{"compound": "rhombohedral C2Ge2Si3", "space_group": "R3m, rhombohedral", "system": "Ge-site As (AsGe) (site 1 of 4), 1 out of 12", "method": "DFT (LDA)", "DOS near E_F (about ±0.4 eV) [states/eV per atom]": 0.165}
{"compound": "HfNi11P", "space_group": "C2/m", "method": "HISS", "DOS near E_F (about ±0.4 eV) [states/eV per atom]": 0.561}
{"compound": "CaCo4P2", "space_group": "P42/mnm", "method": "TM", "DOS near E_F (about ±0.4 eV) [states/eV per atom]": 0.903}
{"compound": "cubic V2W", "space_group": "Fd-3m, cubic", "system": "W-site Fe (Fe_{W}), doped with 25% iron", "method": "optB88-vdW", "DOS near E_F (about ±0.4 eV) [states/eV per atom]": 0.901, "spin polarisation near the Fermi level [%]": 14.91, "total spin moment m_s of the cell [μ_B]": 2.591, "maximum local spin moment [μ_B]": 2.183}
{"compound": "C14 Laves phase Na2Ba", "space_group": "P63/mmc", "system": "neutral Na vacancy (site 1 of 2), 36-atom cell", "method": "SG4", "DOS near E_F (about ±0.4 eV) [states/eV per atom]": 0.885}
{"compound": "trigonal C5Ta4V5W", "space_group": "P3m1, trigonal", "method": "r2SCAN+SOC", "DOS near E_F (about ±0.4 eV) [states/eV per atom]": 0.402}
{"compound": "h-gallium telluride", "system": "Te-site Co (CoTe), 1 out of 16", "method": "rVV10", "DOS near E_F (about ±0.4 eV) [states/eV per atom]": 0.167, "spin polarisation near the Fermi level [%]": -27.07, "total spin moment m_s of the cell [μ_B]": 1.005, "maximum local spin moment [μ_B]": 1.250}
{"compound": "Ni2AuSn4", "space_group": "R-3m", "system": "V substituting for Sn (10-fold site), 1 in 16", "method": "DFT-HSE06", "DOS near E_F (about ±0.4 eV) [states/eV per atom]": 0.302, "spin polarisation near the Fermi level [%]": 5.83, "total spin moment m_s of the cell [μ_B]": 2.697, "maximum local spin moment [μ_B]": 2.382}
{"compound": "trigonal C6Si4TaTi", "space_group": "P3m1, trigonal", "system": "neutral vacancy on the Ti sublattice (VTi), supercell size: 48 atoms", "method": "DFT-PBEsol", "DOS near E_F (about ±0.4 eV) [states/eV per atom]": 0.226}
{"compound": "tetragonal AuBa2Pd4Sn3", "space_group": "P-4m2, tetragonal", "system": "Sn-site Si (SiSn) (5-fold site), doped with 16.7% silicon", "method": "DFT-r2SCAN", "DOS near E_F (about ±0.4 eV) [states/eV per atom]": 0.488}
{"compound": "rhombohedral ScSe8Zr4", "space_group": "R-3m, rhombohedral", "system": "neutral interstitial C atom (C_{i}), supercell size: 26 atoms", "method": "DFT-HSE06", "DOS near E_F (about ±0.4 eV) [states/eV per atom]": 0.236}
{"compound": "tetragonal AuV", "space_group": "P4/nmm, tetragonal", "method": "DFT-HSE06", "DOS near E_F (about ±0.4 eV) [states/eV per atom]": 0.707}
{"compound": "Ta3Sn", "space_group": "Pm-3n", "method": "DFT-PBEsol", "DOS near E_F (about ±0.4 eV) [states/eV per atom]": 1.020}
{"compound": "cubic CaCu6O8", "space_group": "Fm-3m, cubic", "method": "DFT (LDA)", "DOS near E_F (about ±0.4 eV) [states/eV per atom]": 0.500}
{"compound": "monoclinic IrNi4Pd3Si8", "space_group": "Cm, monoclinic", "system": "neutral vacancy on the Pd sublattice (VPd) (next to 2 Ni, 2 Pd and 6 Si), supercell size: 32 atoms", "method": "HISS", "DOS near E_F (about ±0.4 eV) [states/eV per atom]": 0.204}
{"compound": "monoclinic GeSi2Sn2", "space_group": "C2/m, monoclinic", "system": "Ge-site Sb (SbGe), 1 out of 6", "method": "MS-B86bl", "remark": "doubtful", "DOS near E_F (about ±0.4 eV) [states/eV per atom]": 0.294}
{"compound": "rhombohedral C5NbTa2V2", "space_group": "R3m, rhombohedral", "method": "DFT-HSE06", "DOS near E_F (about ±0.4 eV) [states/eV per atom]": 0.347}
{"compound": "orthorhombic AlGaIn4Sb6", "space_group": "Pmm2, orthorhombic", "system": "Sb-site P (PSb) (site 1 of 6), 1 out of 12", "method": "r2SCAN+SOC", "remark": "doubtful", "DOS near E_F (about ±0.4 eV) [states/eV per atom]": 0.350}
{"compound": "trigonal CGe2Si5", "space_group": "P3m1, trigonal", "system": "Si-site In (InSi) (site 3 of 5), 1 out of 20", "method": "DFT-HSE06", "DOS near E_F (about ±0.4 eV) [states/eV per atom]": 0.081}
{"compound": "orthorhombic AsCu4La2P2", "space_group": "C222_1, orthorhombic", "method": "DFT-HSE06", "DOS near E_F (about ±0.4 eV) [states/eV per atom]": 0.321}
{"compound": "Bi2Te3-type indium(III) telluride", "system": "In-site Zr (ZrIn), 1 out of 14", "method": "rVV10", "DOS near E_F (about ±0.4 eV) [states/eV per atom]": 0.382}
{"compound": "rhombohedral Co3NiTi2", "space_group": "R-3m, rhombohedral", "system": "Ti-site Ta (TaTi), 1 out of 8", "method": "SOGGA", "DOS near E_F (about ±0.4 eV) [states/eV per atom]": 1.421, "spin polarisation near the Fermi level [%]": -22.62, "total spin moment m_s of the cell [μ_B]": 7.722, "maximum local spin moment [μ_B]": 0.844}
{"compound": "triclinic GeSn2Te4", "space_group": "P-1, triclinic", "system": "neutral vacancy on the Ge sublattice (VGe), supercell size: 35 atoms", "method": "DFT-r2SCAN", "DOS near E_F (about ±0.4 eV) [states/eV per atom]": 0.381}
{"compound": "hexagonal Ba5Ga5Si", "space_group": "P-6m2, hexagonal", "system": "neutral vacancy on the Ga sublattice (VGa) (4-fold site), supercell size: 33 atoms", "method": "DFT-HSE06", "DOS near E_F (about ±0.4 eV) [states/eV per atom]": 0.265}